First-principles data

| crystal | symmetry | case | method | remark | result |
|---|---|---|---|---|---|
| amorphous In-Ga oxide (In:Ga = 2:1) | - | O atom (bonded to 2 In and 1 Ga at 1.80 to 2.23 Å), defect-free, quenched sample 4 | HSE06 on r²SCAN geometries | such values missed their lab check; a learned potential made the glass | quadrupole coupling C_Q of ¹⁷O -5.28 MHz |
| Ce(C₃H₂O₄)₂(H₂O)₄⁻ (aq) | - | square antiprismatic, doublet, ligand bound by 4 carboxyl O; ligand, in any protonation state: malonate | ωB97M-V/SMD//B3LYP-D4 with no outer waters | - | HOMO energy -8.351 eV; LUMO energy (may be a diffuse state) 0.499 eV; continuum solvation energy -482.4 kJ/mol; dipole moment (about the center of mass) 25.69 D |
| monoclinic HfO₂ | - | N–N complex (N_O–N_O), on the O site with 3 Hf neighbours at a mean 2.08 Å and the O site with 3 Hf neighbours at a mean 2.08 Å, net spin 2 μB at charge +2 and 1 μB at charge +1 | HSE06 + one-dimensional multiphonon theory | the spin is unsure; the host also self-traps holes; such values missed their lab check badly, and real capture can be far faster | direct multiphonon capture cross-section at 300 K (hole capture at charge +1) 3.3e-21 cm²; direct multiphonon capture cross-section at 150 K (hole capture at charge +1) 8.7e-23 cm²; direct multiphonon capture cross-section at 450 K (hole capture at charge +1) 3.6e-20 cm²; direct multiphonon capture coefficient at 300 K (hole capture at charge +1) 2.2e-14 cm³/s; activation energy of the capture cross-section near 300 K (hole capture at charge +1) 0.15 eV |
| amorphous InGaZnO4 (cooled at 270 K/ps) | - | O atom (neighbours Ga at 1.81 Å (which has 4 O), In at 2.07 Å (5 O), In at 2.14 Å (4 O); 4.47 Å from the defect) at an O vacancy holding one H (charge 0; as H on metal; the missing O was bonded to 2 In and 1 Zn; nearest metals In at 2.0 Å, Zn at 2.1 Å, In at 2.6 Å, Ga at 3.2 Å and Ga at 3.3 Å) | LAK on r²SCAN geometries | not checked against measurements; a learned potential made the glass; it may ionize in a larger cell; this form is never the stable one in HSE06 | isotropic ¹⁷O hyperfine coupling -64.8 MHz; principal ¹⁷O hyperfine value (smallest in size) -57.8 MHz; principal ¹⁷O hyperfine value (middle in size) -58.2 MHz; principal ¹⁷O hyperfine value (largest in size) -78.3 MHz |
| diffusion of the pair of substitutional Cl and a vacancy on Al sites along the Σ5 (310)[001] symmetric tilt grain boundary in θ-CuAl2 | - | - | PBEsol | not checked against measurements | segregation energy from the same defect in bulk CuAl2 (negative if bound) -1.49 eV |
| OH-terminated α-cristobalite SiO₂(101), 4.9 single SiOH/nm² | - | reaction O-H* + Co(EtCp)2 → O-Co(EtCp)* + EtCpH (first ligand exchange), 1.63 nm² cell | RPBE//r²SCAN+rVV10 | r2SCAN+rVV10 missed its lab check on barriers; a spin crossing wasn't calculated | activation barrier (from the adsorbed state) 1.79 eV; transition-state energy (relative to the separated reactants) 2.02 eV; reverse barrier (from the adsorbed products) 0.67 eV |
| NH₃ adsorbed on C₂H₅-precovered Ru(0001) with 3.9 C₂H₅ per nm² | - | 1.02 nm² cell | rev-vdW-DF2 | this method missed its lab check on clean surfaces | adsorption energy (negative if bound) -0.72 eV; change in adsorption energy from the clean surface (positive if weaker) 0.47 eV |
| H at an interstitial site in amorphous In-Ga-Zn oxide (In:Ga:Zn = 2:1:3 at. ratio) | - | charge -1, with H bonded to Zn at 1.75 Å, In at 1.88 Å, and 2.90 Å from the nearest O | r²SCAN | a learned potential made the glass; this method's wavenumbers just missed their lab check | highest harmonic wavenumber of H 1418 cm-1 |
| otherwise clean Si(001) 2×1 | - | reaction F* + H* → HF(g) (recombinative desorption) at neighbouring atoms of two dimers in one row (Si-F and Ge-H), 2.36 nm² cell | r²SCAN+rVV10 | the reference surface relaxed to a lower form | F-H distance at the transition state (a bond that the reaction forms) 1.12 Å; Ge-H distance at the transition state (a bond that the reaction breaks) 2.00 Å; Si-F distance at the transition state (a bond that the reaction breaks) 1.90 Å; lower bound on the transition state's imaginary frequency 556 cm-1 |
| β-Ga₂O₃, clean (010) surface | - | ordered monolayer of the amine C10H6F17N (R-NH2 → RNH2*, R = 1H,1H,2H,2H-perfluorodecyl), 1.46 molecules per nm², 1 per cell | rev-vdW-DF2 | this kind of calculation missed its lab check; such changes were mostly too negative | change in work function on coating (the step in the vacuum level, with no band bending) -0.66 eV |
| HfAl₂O₅ glass | - | reaction Hf-O + NH3 → Hf-NH2 + H-O of one molecule with one Hf-O bond, at one 2.07 Å bond picked as typical, with the attacked Hf bonded to 7 O, and the leaving O to 1 Al and 2 Hf at angles of 109° and 114° to the bond | r²SCAN+rVV10 | this method missed its lab check on reaction energies; a learned potential made the glass; other bonds change too; the search is unsure in glasses with a metal; the molecule splits at another bond first; the attacked bond doesn't fully break | free energy of reaction (each gas at 1 bar, 25 °C) 2.41 eV; free energy of reaction (each gas at 1 bar, 400 °C) 3.08 eV; free energy of reaction (each gas at 1 bar, 900 °C) 3.95 eV |
| F/Si(111), coverage 11.7 F nm⁻², adsorbed on the clean 2×2 adatom/rest-atom reconstruction | - | removal of one surface atom as SiF2(g), 1.53 nm² cell | rev-vdW-DF2//r²SCAN+rVV10 | not checked against measurements; a rebuilt layer, which a real surface needn't reach; an upper bound | removal energy (at the easiest site found, with any ligands taken from the surface) 1.90 eV |
| Mg located at the Σ5 (001) twist grain boundary of fcc Ir | - | substituting on the most open Ir site, one solute atom per 0.74 nm² | r²SCAN | this method missed its lab check | segregation energy from a substitutional site in bulk Ir (negative if bound) -0.50 eV |
| rhombohedral LaAlO₃ | R-3c | Cr atom occupying an Al lattice site, in its lowest form at each charge | r²SCAN | not checked against measurements | transition level above valence band (+2/+1) 0.29 eV |
| tetragonal Nb₄N₃ | I4/mmm | Na interstitial defect | RPBE on r²SCAN geometries | not checked against measurements | solution energy (against bulk Na) 7.52 eV |
| Sb-doped rocksalt AlN with 8.33% of the cation sites substituted | - | stress-free, one quasi-random Al44Sb4N48 cell | HSE06 on r²SCAN+rVV10 geometries | the same calculation in r2SCAN+rVV10 missed its lab check | energy relative to the wurtzite phase 434.3 meV per formula unit |
| bare (10-10)-oriented β-Si₃N₄ surface | - | surface Si atom (bonded to 3 N; 0.1 Å below the adsorbate-free surface's top heavy atom; one of 2 alike) beside reacted SiH4 (split into SiH3 (on N) and H (on Si)), coverage 0.76 per nm² | r²SCAN on r²SCAN+rVV10 geometries | other products may be lower | Bader charge of Si (ground state) 2.97 e; Bader charge of Si (with the core hole, counting its charge) 2.84 e; range of the initial-state Si 2p3/2 shifts over the like atoms (highest less lowest) 0.30 eV |
| unmodified aluminum (111) | - | ordered monolayer of the phosphonic acid C11H23O3P (R-PO(OH)2 → RPO3H* + ½ H2, R = undec-10-enyl), 4.84 molecules per nm², 1 per cell | BEEF-vdW on rev-vdW-DF2 geometries | not checked against measurements | work function of the uncoated surface 4.32 eV |
| amorphous oxide with a metal composition of In:Ga:Zn = 1:3:6 | - | O atom (bonded to 2 Ga and 1 Zn; 3.29 Å from the defect) at interstitial H (charge +1; as a hydroxyl; nearest metals Ga at 2.4 Å, Zn at 2.6 Å, Zn at 2.6 Å, Ga at 2.8 Å and Zn at 3.1 Å) | r²SCAN | not checked against measurements; a learned potential made the glass; without the cell's charged background, about 0.2 eV higher per unit of positive charge; with the core hole its sign may differ | initial-state O 1s binding-energy shift (relative to its element's mean in the defect-free film) 0.28 eV; initial-state O 1s binding-energy shift (relative to the same atom without the defect) 0.04 eV |
| GeSe glass | - | one He atom, at one cell's bottleneck, in a ring of 11 Ge and 5 Se atoms, centred 2.15 Å from the nearest atom of the undisturbed glass, closest contact He to Se 2.54 Å, at the transition state | r²SCAN+rVV10 | a learned potential made the glass | Bader charge of He -0.05 e; largest displacement of an atom of the glass 0.53 Å; strain energy of the glass 0.20 eV |
| B_i point defect near the interface of a-Al₂O₃ on a-InGaZn₄O₇ | - | 1.2 Å into the amorphous InGaZn4O7 from interface 1, bonded to 3 O at charge +3, bonded to 3 O at charge +1 | HSE06 | one site in one model; includes a wider rearrangement of the stack; not converged with the cell's size; its depth differs with its charge; this method missed its lab check | effective correlation energy U (charge +2) -3.34 eV |
| hexagonal TaN | P-62m | vacancy-mediated migration of Al, on Ta's site, paired with a vacancy of Ta, rich limits set by the pure elements or spontaneous vacancies, ignoring other compounds | optB86b-vdW on r²SCAN geometries | the same calculation in r2SCAN missed its lab check; may not be converged with the cell's size; diffusion in real samples may be far faster | activation energy of diffusion with equilibrium vacancies (Ta-rich) 6.83 eV; activation energy of diffusion with equilibrium vacancies (N-rich) 4.15 eV |
| SiO2 on Si(001) | - | Si atom (bonded to 3 O at 1.58 to 1.59 Å and 1 F at 1.68 Å; bonded to the added F; 1.4 Å into the amorphous SiO2 from the interface) at a regular Si-Si bond with added F (charge +1; 0.2 Å into the amorphous SiO2 from the interface) in a stack | HSE06 ΔSCF | atoms' shifts narrowly missed their lab check; one small model of the interface; the frozen core made Si's shifts 12% too large in test molecules; includes this model's interface dipole | core-level Si 2p binding-energy shift (relative to the mean line inside the Si without the defect) 5.53 eV |
| AlN | - | Pd atom occupying an Al lattice site, charge +2, spin 1/2, about Cs symmetry, nucleus: Al with 4 N at 1.87 to 1.96 Å, 3.21 Å from the atom with the most spin, mean of 2 alike | DD-PBE0 on HSE06 geometries | - | quadrupole coupling eQVzz/h of ²⁷Al 6.37 MHz; net spin on the atom (in its Voronoi cell) 0.002 electrons |
| ordered Hf₀.₅Zr₀.₅O₂ | Pc | La atom occupying a Hf lattice site, net spin 3 μB at charge +2 and 2 μB at charge +1 | DD-r²SCAN | the same atoms are lower as another defect; the spin is unsure; from an extrapolated curve; such values missed their lab check | relaxation energy (charge +2, from the geometry of charge +1) 1.13 eV; Huang Rhys factor (charge +2, from the geometry of charge +1) 34 |
| [MoO₂(C₂O₄)(OH)(H₂O)]⁻ + C₂H₂O₄ = [MoO₂(C₂H₂O₄)(C₂O₄)(OH)]⁻ + H₂O (aqueous) | - | ligand, in any protonation state: oxalate | ωB97M-V/SMD//B3LYP-D4 with 12 explicit outer waters | not checked against measurements, and ωB97M-V/SMD's mean absolute error on binding constants is 2.5 log units | log10 of the equilibrium constant at 25 °C -1.7; standard Gibbs energy of reaction at 25 °C 9.7 kJ/mol |
| cubic SrTiO₃ | Pm-3m | (111) slab, cubic perovskite structure, 15.8 Å slab, with a stepped cut in a cell of 5.52 × 9.57 Å, for the O atom 0.65 Å below the outermost atom | r²SCAN | in r2SCAN the structure is unstable, or nearly so, even before it's strained; may depend on the slab's thickness | Bader charge -1.23 e; shortest O-Ti distance 1.765 Å |
| ZnSe | - | H–H complex (Hᵢ–Hᵢ), charge 0, D2d symmetry, atom: the other of the defect's two H, with 1 H as neighbours | r²SCAN | - | single-atom (Einstein) wavenumber (stiffest axis, with all other atoms held) 3030 cm-1; single-atom (Einstein) wavenumber (middle axis, with all other atoms held) 593 cm-1; single-atom (Einstein) wavenumber (softest axis, with all other atoms held) 348 cm-1 |
| the gas-phase dissociative ionization e⁻ + YCl3(PMe3) → YCl2(PMe3)⁺ + Cl + 2 e⁻ | - | - | r²SCAN-D4//ωB97X-D3(BJ) | not checked against measurements | thermochemical threshold energy at 0 K 10.93 eV |
| a-InZnO (In:Zn = 2:1) | - | O atom (neighbours Zn at 2.06 Å (which has 4 O), In at 2.14 Å (3 O), In at 2.18 Å (6 O), In at 2.22 Å (6 O); 2.82 Å from the defect) at an O vacancy holding one H (charge -1; as H on metal; the missing O was bonded to 3 In; nearest metals In at 1.8 Å, In at 2.1 Å, In at 2.7 Å, In at 3.5 Å and In at 3.6 Å) | r²SCAN | such values missed their lab check; a learned potential made the glass; it may ionize in a larger cell; metals trap two of the electrons, and in HSE06 such forms are almost never as stable as charge +1; the sign means little, as η is near 1 | quadrupole coupling C_Q of ¹⁷O 1.20 MHz; field-gradient asymmetry η 0.95 |
| O dangling bond with two Hf back bonds close to the interface of amorphous HfO₂ on monolayer WS₂ | - | 1.2 Å into the amorphous HfO2 from interface 1, total charge 0, reaction: O-H + H′2 → O-H′ + HH′ | RPBE | one path at one site in one model; not checked against measurements | energy of the initial state relative to the neutral passivated site alone and H2 in the gas 0.65 eV; energy of the transition state relative to the neutral passivated site alone and H2 in the gas 1.95 eV; energy of the final state relative to the neutral passivated site alone and H2 in the gas 0.65 eV |
| luzonite Ga3AlAs4 | P-43m | Ta on Ga's site, an ordered alloy | HSE06 | spin-orbit coupling matters here, and is left out; less sure for a partly filled d or f shell | transition level above valence band (+1/0) 0.72 eV; transition level below conduction band (+1/0) 0.95 eV |